Simulation summary

Within DFT-HSE06, K$_2$CeBr$_6$ (C2/m) is found to have a calculated minimum direct band gap of 2.67 eV.
Sc$_3$CNCl$_2$ (R3m) was studied in r2SCAN+rVV10, where its net magnetization equals 0.0 μB/atom.
Within DFT-r2SCAN, NaBC$_5$ (Pm) is found to have a formation energy per atom of -0.1 eV atom⁻¹.
Within r2SCAN linear response, cupric oxide (CuO) (I4/mmm) is found to have a magnon bandwidth from linear-response theory of 422 meV, a linear-response Curie–Weiss temperature Θ$_{CW}$ of -258 K and a spin-wave velocity v$_{sw}$ from linear-response theory of 151.2 km s⁻¹.
KNaF$_2$ (P4/nmm) was studied in r2SCAN0, where its net magnetization equals 0.0 μB/atom.
LaAu$_2$ (P6/mmm) was studied in DFT-PBE, where its ρ$_{calc}$ equals 11.96 g/cm³, its E$_{compound}$ − E$_{competing}$ phases equals -62 meV per atom, its cohesive energy equals 4.26 eV atom⁻¹ and its DOS(E$_F$) equals 0.80 per eV per atom.
Y6Pd2Sn (Immm) was studied in DFT-r2SCAN, where its ρ$_{calc}$ equals 5.89 g/cm³, its E$_{compound}$ − E$_{competing}$ phases equals 46 meV per atom, its cohesive energy equals 4.65 eV atom⁻¹ and its DOS(E$_F$) equals 0.74 per eV per atom.
PdVAsO$_6$ (P312) was studied in r2SCAN+U, where its formation energy per atom equals -1.5 eV atom⁻¹.